Calculated properties

## NbMoAs4 in P2/m, No. 10
revTPSS results
remark: doubtful: it includes the strain energy of another functional's geometry
enthalpy of formation: -0.46 eV/atom